Simulation summary

Within LDA, fcc rhodium (external pressure of 12 GPa) is found to have a density of states within about 0.2 eV of the Fermi energy of 1.150 states/eV per atom and a mean magnitude of the group velocity on the Fermi surface of 6.722 10⁵ m/s.